Calculated properties

Q: What does PBEsol give for CaPbTi2O6 (I-42m)?
A: The crystal density is 6.288 g/cm³, the average nearest-neighbour interatomic distance is 2.068 Å, the unit-cell edge length a is 5.433 Å, the lattice parameter c is 7.855 Å and the ⟨dNN⟩ (Pb site, 12-fold coordination) is 2.749 Å.

Q: What does LAK give for Co2PtMn (Pmmm) (remark: not the ground state)?
A: The DOS near EF (about ±0.2 eV) is 0.898 states/eV per atom, the average band velocity magnitude at EF is 2.812 10⁵ m/s, the spin polarization ratio near the Fermi energy is -64.36 % and the largest on-site spin moment is 3.362 μB.

Q: What does WC give for ZnPt (Pm-3m) (remark: doubtful)?
A: The average band velocity magnitude at EF is 5.505 10⁵ m/s.

Task: estimate the optB88-vdW result for Ga2AlAsSb2 (Imm2).
Answer: atomic volume 28.2 Å³ per atom

Q: What does r2SCAN give for W3TaSi8 (P2/m)?
A: The DOS near EF (about ±0.4 eV) is 0.214 states/eV per atom.

Task: estimate the r2SCAN+D3(BJ)-ATM result for beta-Nb2N (P-31m) (+2.4% biaxial strain in the (0001) plane, other dimensions held).
Answer: DOS near EF (about ±0.2 eV) 0.386 states/eV per atom

Q: What does HSE06 give for HfGe2TiO8 (C2/m) (-1% biaxial strain in the (010) plane)?
A: The computed lowest direct band-gap energy E_dir is 3.127 eV.

Task: estimate the PET-MAD-S 1.6 (machine-learned potential) result for CuAlSSe (R3m) (remark: without LO-TO splitting).
Answer: highest optical phonon frequency at Γ 518 1/cm